crystal, case, functional, electronic density of states near the Fermi level (within about 0.4 eV) [states/eV per atom]
CdI2-type platinum diselenide, "Cl incorporated on the Se sublattice (Cl_Se), 1 in every 18 substituted", PBE+D3(BJ), 0.305